Computed values

GaAs strained by −0.4% and capped with GaInAs2, cation layer first
functional: our DFT code (r2SCAN)
remark: positive if it keeps its carrier in the second material
conduction-band offset ΔEc: -0.355 eV

GaAs strained by −0.4% and capped with Ga3InPAs3, cation layer first
functional: our DFT code (r2SCAN)
remark: positive if it keeps its carrier in the second material
conduction-band offset ΔEc: -0.0896 eV

GaAs on Ga3InAs4 at +0% strain, cation first
functional: our DFT code (r2SCAN)
remark: positive if it keeps its carrier in the second material
conduction-band offset ΔEc: 0.162 eV

GaIn3P4 on Ga3InAs4 at +0.8% strain, cation first
functional: our DFT code (PBE)
remark: positive if it keeps its carrier in the second material
conduction-band offset ΔEc: 0.415 eV

GaAs strained by +0.7% and capped with Ge7Sn, cation layer first
functional: VASP (LAK)
remark: positive if it keeps its carrier in the second material
conduction-band offset ΔEc: -0.213 eV